Simulation summary

r²SCAN with the gap of HSE06, with independent particles gives rhombohedral Sr3InIrO6 (R-3c) an extinction coefficient k of the film at 248 nm of 0.30 and a real part of the film's complex refractive index at 248 nm of 2.37.
Boltzmann equation in r²SCAN predicts that In3AlP4 (P-43m) has a fraction of the phonon thermal conductivity carried by interband tunneling at room temperature (r2SCAN BTE) of 0.44 %, a κ_L,max/κ_L,min at room temperature (r2SCAN, BTE) of 1.00, a lattice thermal conductivity along the least conductive direction at room temperature (BTE, r2SCAN) of 37.94 W m-1 K-1, a mean relative phonon linewidth at room temperature (BTE, r2SCAN) of 0.53 % and an isotropic average of the lattice thermal conductivity tensor at room temperature (Boltzmann transport, r2SCAN meta-GGA) of 37.94 W m-1 K-1.
Eliashberg theory (on r²SCAN's linear response, with PBEsol's spin-orbit correction) gives tetragonal ThMgC (P4/nmm) a r2SCAN electronic specific heat coefficient γ, including any spin-orbit correction of 2.28 mJ/(mol K²), a superconducting transition temperature from anisotropic Eliashberg theory in r2SCAN, including any correction for spin-orbit coupling of 0.0 K, an electron-phonon coupling strength of 0.25, a superconducting transition temperature from isotropic Eliashberg theory of 0.0 K, a product λ⟨ω²⟩ of EPC constant and mean square phonon frequency in r2SCAN, with any SOC correction of 259 meV² and a logarithmic average phonon frequency ω_log in r2SCAN, including any spin-orbit correction of 23.3 meV.
the Boltzmann equation for a metal (on r²SCAN's electron-phonon coupling, with PBEsol's spin-orbit correction) predicts that TlSc4S3 (P63/mmc) has an electron MFP at room temperature (r²SCAN, incl. SOC correction if any) of 3.3 nm, a resistivity due to electron-phonon scattering at room temperature of 68.70 μΩ cm, a r2SCAN square-wire resistivity ρ (w = 8 nm, T = 300 K, any SOC correction included) of 75.7 μΩ cm, a r2SCAN Drude scattering time τ of electrons at room temperature, including any SOC correction of 8.6 fs, a r2SCAN electrical resistivity anisotropy ratio (max/min, including any SOC correction) of 1.96 and a phonon-limited resistivity at room temperature along the most conductive direction (r2SCAN, with any spin-orbit correction) of 57.45 μΩ cm.
r²SCAN predicts that wurtzite-stannite Ag2HgGeS4 (temperature: 300) has a lattice thermal conductivity along the most conductive direction at room temperature (BTE, r2SCAN) of 0.45 W m-1 K-1, a lattice contribution to the thermal conductivity at room temperature (directional average, single isotope per element, r2SCAN + BTE) of 0.39 W m-1 K-1, a four-phonon (4ph) share of scattering among the phonons responsible for heat transport at room temperature from the Peierls–Boltzmann equation in r2SCAN of 33.9 %, a Λ at κ_cum/κ_L = 0.5 (r2SCAN phonon BTE, 300 K) of 13.5 nm, a lattice thermal conductivity along the a axis at room temperature from the Boltzmann transport equation with r2SCAN of 0.45 W m-1 K-1 and a lattice contribution to the thermal conductivity along b at room temperature (Boltzmann transport, r2SCAN meta-GGA) of 0.32 W m-1 K-1.
r²SCAN+rVV10 gives PbPo (Fm-3m) an enthalpy of formation of -0.3 eV per atom.
r²SCAN predicts that MnCu4In (P63mc) has a bulk modulus of 127 GPa.
perturbation theory (r²SCAN) predicts that half-Heusler LiGaSi has a high-frequency dielectric constant ε_∞ used in the AMSET calculation of 17.2.